Calculated properties

- sinoite (disilicon dinitride oxide), F_{O}–F_{O}, charge 0, C1 symmetry, atom: the defect's F with the longer distance to its nearest Si, with 2 Si as neighbours: r2SCAN Einstein frequency along the stiffest axis (all other atoms fixed) 463 cm^-1, Einstein-oscillator wavenumber ν̃_E for one atom vibrating along its second-stiffest axis in an otherwise rigid lattice 276 cm^-1, lowest vibrational wavenumber from the single-atom partial Hessian (all other atoms frozen) 236 cm^-1
- bixbyite indium oxide, point defect Cr_{In}, charge 0, spin 3/2, on the In site with 6 O at a mean 2.18 Å, about S6 symmetry, nucleus: In with 6 O at 2.13 to 2.23 Å, 3.31 Å from the atom with the most spin, mean of 6 alike: HSE06 (remark: the isotropic part lacks core polarization) A(¹¹⁵In) principal value (smallest in magnitude) 36.3 MHz, A(¹¹⁵In) principal value (second largest in magnitude) 36.4 MHz, A(¹¹⁵In) principal value (largest in magnitude) 39.5 MHz
- zinc-blende gallium arsenide, point defect Cl_{As}, lowest-energy configuration for each charge state: r2SCAN lowest eigenvalue of the elastic dipole tensor in charge state 0 (positive for lattice expansion) -8.4 eV, second-largest principal component of the elastic dipole tensor for charge state 0 (positive if the defect expands the lattice) 3.0 eV, elastic dipole tensor, max. principal value (q = 0, > 0 for expansion) 8.3 eV
- amorphous Ga-Zn oxide (Ga:Zn = 1:2), Zn atom (with a share of the trapped electrons; neighbours O at 2.00, 2.01 and 2.04 Å; nearest metal Ga at 2.36 Å; 4.55 Å from the defect) at interstitial H (charge -1; as a hydroxyl; nearest metals Ga at 2.3 Å, Ga at 2.5 Å, Ga at 2.6 Å, Zn at 3.1 Å and Zn at 3.1 Å): r2SCAN (remark: not checked against measurements; a learned potential made the glass; metals trap two of the electrons, and in HSE06 such forms are almost never as stable as charge +1; without the cell's charged background, about 0.2 eV higher per unit of positive charge; with the core hole its sign may differ) initial-state chemical shift of the Zn 1s binding energy from its mean in the defect-free film 0.22 eV, initial-state zinc 1s core-electron binding energy minus that of the same atom without the defect -0.17 eV
- gas-phase dissociative ionization e⁻ + SiMeI2 → SiMeI + I⁺ + 2 e⁻: CCSD(T)//ωB97X-D3(BJ) (remark: not checked against measurements) 0 K thermochemical threshold energy 12.09 eV
- vacuum-separated HfO2 (111) slab containing 8 cation layers and constructed from the monoclinic structure (space group P21/c), relaxed in-plane lattice parameters, as-cut surface areas, clean surfaces: r2SCAN+rVV10 (remark: not checked against measurements) ECN of cation layer 1 from each surface, averaged over the two sides 5.6, ECN of cation layer 2 from each surface, averaged over the two sides 6.7, ECN of cation layer 3 from each surface, averaged over the two sides 6.7, ECN of cation layer 4 from each surface, averaged over the two sides 6.7
- the gas-phase reaction CH3CH2SH + Si(OCH3)(OSiH3)3 → Si(OH)(OSiH3)3 + CH3CH2SCH3, second reactant: a molecular model of a methoxy group; surface modeled: silica: CCSD(T)//ωB97X-D3(BJ) (remark: not checked against measurements) ΔH of reaction at 298 K -47.0 kJ mol⁻¹
- wurtzite aluminum nitride (space group P63mc), V_{N}–Mg_{Al}, net charge 0 e: r2SCAN (remark: such values missed their lab check, which had only other elements) average change in aluminum 2p binding energy from its perfect-crystal value for 3 atoms 2.4 Å from the defect center (initial-state approximation) 0.62 eV, average change in aluminum 2p binding energy from its perfect-crystal value for 2 atoms 3.2 Å from the defect center (initial-state approximation) -0.17 eV, average change in aluminum 2p binding energy from its perfect-crystal value for 2 atoms 3.7 Å from the defect center (initial-state approximation) -0.20 eV
- gas-phase dissociative ionization e⁻ + SnF4(NMe3) → SnF3(NMe3) + F⁺ + 2 e⁻: B2GP-PLYP-D3(BJ)//ωB97X-D3(BJ) (remark: not checked against measurements) 0 K thermochemical threshold energy 22.15 eV
- the aqueous equilibrium [YF(H2O)7]²⁺ ⇌ [YF(OH)(H2O)6]⁺ + H⁺: PBE0-D3(BJ)/SMD//B3LYP-D4 with no outer waters and a literature proton hydration energy (remark: the same calculation in ωB97M-V/SMD missed its lab check; the method's mean absolute error on like measurements is 4.1 log units) negative base-10 logarithm of the acid dissociation constant at 25 °C 11.5
- amorphous phase of SiO2, reaction Si-O + CH3OH → Si-OCH3 + H-O of one molecule with one Si-O bond, for one representative 1.61 Å Si–O bond, attacked Si coordinated by 4 O, leaving O by 2 Si, Si–O–Si angle 158°: r2SCAN+rVV10 (remark: a learned potential made the glass) zero-point correction ΔE_ZPE for the intact molecule adjacent to the bond before reaction (vs. isolated molecule and pristine glass) 0.08 eV, ZPE correction to the reaction energy (from the gas-phase molecule and pristine glass) 0.07 eV
- the gas-phase dissociative electron attachment e⁻ + TeHBr → TeH⁻ + Br: CCSD(T)//ωB97X-D3(BJ) (remark: not checked against measurements) 0 K thermochemical threshold energy -0.02 eV
- an O vacancy in amorphous InGaZnO4 (cooled at 270 K/ps), 168-atom sample no. 8: HISS (remark: a learned potential made the glass; not checked against measurements; corrected for the glass's own relaxation) percolation threshold energy for long-range hopping above the most stable site, charge state +2 1.27 eV
- an isolated pair of neutral Ge and Sb atoms, lowest electronic state found, relative to the separate atoms: scalar-relativistic PBE0 (remark: not checked against measurements) interatomic potential energy U(r) at r = 1.3 Å 46.30 eV, interatomic potential energy U(r) at r = 1.4 Å 29.71 eV, interatomic potential energy U(r) at r = 1.5 Å 18.65 eV, interatomic potential energy U(r) at r = 1.6 Å 11.17 eV, interatomic potential energy U(r) at r = 1.8 Å 2.707 eV, interatomic potential energy U(r) at r = 2 Å -0.931 eV
- the reaction Cu(vtms)* → Cu* + vtms* on Al-terminated θ-CuAl2(001), vtms: vinyltrimethylsilane, SiC5H12: RPBE//rev-vdW-DF2 (remark: this method puts whole depositions too far uphill; the surface itself rearranges) ΔrE for separately adsorbed species -0.02 eV
- splitting of SiF3–CH3 (a cluster mimicking low-k organosilica) at the Si–C bond by F⁻ in water, no further explicit waters, etchant at 1 mol/L, associative path: r2SCAN-D4/SMD//B3LYP-D4 (remark: this method missed its lab check; rough, as its top isn't a saddle; B3LYP-D4 and ωB97M-V disagree, so the saddle may be misplaced; with so few waters the separated reactants lie too high, so the etchant seems too reactive) ΔG‡ at 25 °C (maximum rise in G from the reactants or any prior minimum) 242.5 kJ mol⁻¹, log10 of the Eyring rate constant per bond (s⁻¹) at 25 °C and 1 M etchant -29.7